Computed values

optB88-vdW predicts that AgF5Li4 (I4/mmm) (remark: doubtful: it includes the strain energy of another functional's geometry) has a formation energy of -2.63 eV per atom.